DFT results

Y7PS5 (C2/m) by r2SCAN → Drude plasma energy ħΩ_p 2.50 eV, Fermi velocity v_F (rms) 3.40 ×10⁵ m/s, ρλ 29.7 ×10⁻¹⁶ Ω m², ω_p,min 1.81 eV, maximum plasma energy ħω_p 3.00 eV, resistivity × MFP along the best axis 22.2 ×10⁻¹⁶ Ω m²